## crystalline Si(110) with a nitrided SiO2 overlayer, mean line of the regular Si atoms inside the amorphous SiO2 in a stack
PBEsol ΔSCF on HSE06 geometries results
remark: one small model of the interface; the frozen core made Si's shifts 12% too large in test molecules; includes this model's interface dipole
Si 2p core-electron binding energy shift (ΔCEBE), with the average inside the silicon set to zero: 3.66 eV